When an H atom (neighbours Zn at 1.78 Å (which has 3 O), In at 1.93 Å (4 O), In at 2.17 Å (5 O); nearest O at 2.75 and 2.77 Å) at an O vacancy holding two H (charge 0; as two H on metals; the missing O was bonded to 2 In and 2 Zn; nearest metals Zn at 1.9 Å, In at 2.1 Å, In at 2.2 Å, Zn at 3.0 Å and Zn at 3.3 Å) in amorphous ternary oxide containing indium and zinc in a mole ratio of 1 to 2 is calculated with HSE06 on r2SCAN geometries (remark: such values missed their lab check, which had only other elements; a learned potential made the glass), the C_Q (e²qQ/h) of ²H is 0.043 MHz and the ηQ is 0.86.
When boron-doped wurtzite AlN (8.33% of cation sites) with dopants filling consecutive basal planes in turn (stress-free, Al44B4N48 cell, lowest unconstrained path found for polarization reversal in 48 formula units) is calculated with DFT-LDA (remark: not checked against measurements), the ΔEsw (switching barrier) is 93.5 meV per formula unit.
We ran DFT (r2SCAN) on a Ga atom (with a share of the trapped electrons; neighbours O at 1.88, 1.93 and 1.96 Å; nearest metal Zn at 2.66 Å; 1.68 Å from the defect) at an O vacancy (charge 0; the missing O was bonded to 1 Ga and 2 Zn; nearest metals Zn at 1.5 Å, Ga at 1.7 Å, Zn at 1.9 Å, Zn at 3.2 Å and Zn at 3.5 Å) in a-InGaZnO4 (cooling rate 3 K/ps) (remark: not checked against measurements; a learned potential made the glass; with the core hole its sign may differ) and found that its initial-state chemical shift of the Ga 1s binding energy from its mean in the defect-free film is -0.10 eV and its initial-state Ga 1s core-level shift (CLS) from the same atom's binding energy in the pristine structure is 0.17 eV.
We ran scalar-relativistic Hartree-Fock on a free pair of neutral magnesium and germanium atoms (lowest electronic state found, classical scattering by the repulsive part of the potential, by centre-of-mass energy) (remark: not checked against measurements) and found that its σm at 100 eV is 3.05 Å², its σm at 300 eV is 1.77 Å², its σm at 1000 eV is 0.866 Å² and its σm at 3000 eV is 0.395 Å².
When a shorted parallel-plate capacitor made of (0001)-oriented WZ AlN and (111)-oriented, titanium-terminated TiN electrodes (6 cation planes thick, rock-salt TiN strained to fit the film, abrupt single-domain model) is calculated with r2SCAN+rVV10 (remark: not checked against measurements; the film is so thin that its interfaces distort its middle; sensitive to spin), the electric field in the film perpendicular to the interfaces (positive in the polarisation direction) is 2.5 MV/cm.
We ran scalar-relativistic MP2 on a free pair of neutral platinum and bismuth atoms (lowest electronic state found, relative to the separate atoms) (remark: not checked against measurements; lacks spin-orbit coupling, which matters here) and found that its two-body interaction energy at 1.2 Å separation is 165.5 eV, its two-body interaction energy at 1.3 Å separation is 106.9 eV, its two-body interaction energy at 1.4 Å separation is 68.14 eV, its two-body interaction energy at 1.5 Å separation is 42.48 eV, its two-body interaction energy at 1.6 Å separation is 25.42 eV and its two-body interaction energy at 1.8 Å separation is 7.114 eV.
When CHCCHCHCCH adsorbed on Mo(111) is calculated with rev-vdW-DF2 (remark: this method missed its lab check), the chemisorption or physisorption energy (negative if bound) is -7.32 eV and the formation energy referenced to gas-phase CH4 and H2 is 4.09 eV.
When YSi [Cmcm] (stoichiometric crystal) is calculated with RPBE + transition-state theory with r2SCAN vibrations (remark: the same calculation in r2SCAN missed its lab check on diffusion in compounds; a lower path may exist), the Ea of the formula-unit net-transport diffusivity (not tracer) at 300 °C, ∥ a is 4.14 eV, the log10 Da of whole formula units (Da in cm²/s, net transport along a, not tracer) at 100 °C is -55.7, the log10 Da of whole formula units (Da in cm²/s, net transport along a, not tracer) at 300 °C is -36.2 and the log10 Da of whole formula units (Da in cm²/s, net transport along a, not tracer) at 400 °C is -30.8.
We ran hybrid DFT (HSE06) on an adatom of F on free-standing monolayer arsenene (buckled honeycomb) (remark: depends on the cell's size; such values missed their lab check) and found that its (0/+1) charge transition level above the VBM is 0.74 eV, its (0/+1) charge transition level below the CBM is 1.53 eV and its vacuum-aligned ε(+1/0) is -5.12 eV.
We ran transition-state theory on optB88-vdW//r2SCAN+rVV10 on the reaction SiH2I2 → SiH2I* + I* at a full inhibitor layer of butanethiol (bound by BuSH → C4H9* + S* + ½ H2; 2.7 per nm²), less one molecule per cell, on bare (110) face of tungsten (1.48 nm² cell, gas at 10 Pa) (remark: not checked against measurements; the product can fall back, so it assumes a further step that takes 1 s; with estimated vibrations) and found that its log₁₀ of the net reaction rate per surface site (s⁻¹) at 250 °C, side reactions ignored is 0.4, its log₁₀ of the net reaction rate per surface site (s⁻¹) at 400 °C, side reactions ignored is 0.3 and its log₁₀ of the net reaction rate per surface site (s⁻¹) at 550 °C, side reactions ignored is 0.3.
When the reaction Sc(acac)* + H* → Sc* + Hacac* on Sc/Si-terminated ScSi(010) (axes c < a < b) (Hacac: acetylacetone (enol), acac: acetylacetonate) is calculated with RPBE//rev-vdW-DF2 (remark: the program warned about an electronic state; the saddle is only one stage's, and another may be higher; DFT didn't follow the whole path), the ΔE‡ from the separately adsorbed reactants is 3.69 eV.
When a Co_Al center in 2H-AlN (charge -1, 3 unpaired electrons, no free-carrier scattering, 1e20 defects/cm³, averaged over directions) is calculated with PBEsol (partly with r2SCAN force constants) + T-matrix and Boltzmann transport (remark: the same calculation in r2SCAN missed its lab check on dopants that give free carriers; the defect's scattering is probably a little low; leaves out scattering by the defect's spin or reorientation), the phonon thermal conductivity kph at 300 K for a Casimir length of 20 nm is 27.9 W/(m·K), the phonon thermal conductivity kph at 300 K for a Casimir length of 100 nm is 57.1 W/(m·K) and the phonon thermal conductivity kph at 300 K for a Casimir length of 1000 nm is 94.9 W/(m·K).